First-principles data

Crystal & Space group & System & Functional & Remark & Result \\
\hline
La$_{2}$Mn$_{2}$CGe$_{2}$ & C2/m & (010)-oriented surface, 4.1 Å film & HSE06 & - & D(E) averaged from about 0.2 eV below to about 0.2 eV above E$_{F}$ 0.411 states/eV per atom; spin polarization near the Fermi level -9.34 %; largest single-site spin moment (m$_{max}$) 3.257 μ_B \\
Ru$_{2}$Co$_{3}$ & C2/m & - & mBEEF & - & D(E) averaged from about 0.2 eV below to about 0.2 eV above E$_{F}$ 0.871 states/eV per atom; spin polarization near the Fermi level 13.96 %; largest single-site spin moment (m$_{max}$) 1.887 μ_B \\
MoVC2 & - & (10-10) film, about 10 Å thick, with Ge for the outermost C & HSE06 & - & D(E) averaged from about 0.2 eV below to about 0.2 eV above E$_{F}$ 0.524 states/eV per atom \\
CaZnSn & F$\bar{4}$3m & (110)-oriented surface, 9.3 Å film & PBEsol & doubtful & D(E) averaged from about 0.2 eV below to about 0.2 eV above E$_{F}$ 0.180 states/eV per atom \\
NbPtAu & Cmcm & (001)-oriented surface, 4.6 Å film & LDA & - & D(E) averaged from about 0.2 eV below to about 0.2 eV above E$_{F}$ 0.958 states/eV per atom \\
Pt$_{7}$Ga$_{2}$Sn & I4/mmm & (100)-oriented surface, 6.1 Å film & LDA (VWN) & - & D(E) averaged from about 0.2 eV below to about 0.2 eV above E$_{F}$ 0.591 states/eV per atom \\
HfCu$_{2}$In & - & (110)-oriented slab, about 9 Å thick, with Au for the outermost Cu & PBEsol & - & D(E) averaged from about 0.2 eV below to about 0.2 eV above E$_{F}$ 0.594 states/eV per atom \\
Zr3RhGa5 & P-62m & (10-10) surface, 5.7 Å film & HSE06 & - & D(E) averaged from about 0.2 eV below to about 0.2 eV above E$_{F}$ 0.517 states/eV per atom \\
TiZn & P4/mmm & (101)-oriented surface, 4.5 Å film & LDA (VWN) & - & D(E) averaged from about 0.2 eV below to about 0.2 eV above E$_{F}$ 1.605 states/eV per atom \\
ScPtPdZn & I$\bar{4}$m2 & (100)-oriented surface, 6.1 Å film & r2SCAN & - & D(E) averaged from about 0.2 eV below to about 0.2 eV above E$_{F}$ 0.605 states/eV per atom \\
Ag$_{2}$Cu$_{2}$In & R$\bar{3}$m & (10$\bar{1}$1)-oriented surface, 10.0 Å film & HSE12s & - & D(E) averaged from about 0.2 eV below to about 0.2 eV above E$_{F}$ 0.246 states/eV per atom \\
Sc$_{5}$Fe & C2/m & (100)-oriented surface, 5.1 Å film & r2SCAN & - & D(E) averaged from about 0.2 eV below to about 0.2 eV above E$_{F}$ 1.309 states/eV per atom \\
Sr$_{2}$Pt$_{2}$Pd$_{2}$P$_{3}$ & I$\bar{4}$m2 & - & HSE06 & - & D(E) averaged from about 0.2 eV below to about 0.2 eV above E$_{F}$ 0.243 states/eV per atom \\
ScSnTe & P4/nmm & (101)-oriented surface, 11.1 Å film & r2SCAN+SOC & doubtful & D(E) averaged from about 0.2 eV below to about 0.2 eV above E$_{F}$ 0.368 states/eV per atom \\
CoNi$_{2}$Sn$_{4}$ & C2/m & (110)-oriented surface, 7.6 Å film & GAM & - & D(E) averaged from about 0.2 eV below to about 0.2 eV above E$_{F}$ 0.784 states/eV per atom \\
NiGeP3 & Cc & (010) surface, 21.1 Å film & r2SCAN & - & D(E) averaged from about 0.2 eV below to about 0.2 eV above E$_{F}$ 0.282 states/eV per atom \\